DFT results

## elementary step H$_2$O* + I* → HI* + OH* on Mo(321)
rev-vdW-DF2 results
TS O···H distance (bond cleavage): 1.64 Å
H-I bond length in the transition state (forming bond): 1.75 Å
abs(ν$_{imag}$) at the TS, rigid slab: 386 cm-1
net adsorbate charge at the transition state from Bader analysis: -0.60 e
ZPE(TS) − ZPE(reactant state): -0.14 eV

## the reaction H2O* → OH* + H* on Ru(0001) precovered with 7.9 O per nm², 1.02 nm² cell
rev-vdW-DF2 results
TS O···H distance (bond cleavage): 1.54 Å
abs(ν$_{imag}$) at the TS, rigid slab: 888 cm-1
net adsorbate charge at the transition state from Bader analysis: -0.31 e
ZPE(TS) − ZPE(reactant state): -0.22 eV

## the reaction CH3OH* → CH3O* + H* on Ir(211)
rev-vdW-DF2 results
TS O···H distance (bond cleavage): 1.39 Å
abs(ν$_{imag}$) at the TS, rigid slab: 1105 cm-1
net adsorbate charge at the transition state from Bader analysis: -0.14 e
ZPE(TS) − ZPE(reactant state): -0.20 eV